compound & symmetry & theory & remark & highest Γ-point phonon frequency [cm^-1] \\
\hline
Mg$_{3}$Rh$_{2}$Zn$_{4}$ & C2/m & PET-OMat-S (machine-learned potential) & without LO-TO splitting & 305 \\
Mn3Fe5 & R-3m & PBEsol & not the ground state; doubtful; without LO-TO splitting & 289 \\
Zr$_{6}$N$_{5}$O & C2/m & MACE-MPA-0 (machine-learned potential) & without LO-TO splitting & 523 \\
Hf$_{2}$VTe$_{6}$ & C2/m & rVV10 & without LO-TO splitting & 208 \\